formula	system	functional	remark	magnitude of the vacuum-level step across the film [eV]
vacuum-separated Hf$_{0.5}$Zr$_{0.5}$O$_2$ (011) slab containing 8 cation layers and constructed from the monoclinic structure (space group P21/c)	alternating Hf/Zr layers, coverage of 2 H$_2$O per 38 Å² surface cell on each side	PBEsol on r2SCAN+rVV10 geometries	not checked against measurements; sensitive to the arrangement of H	0.12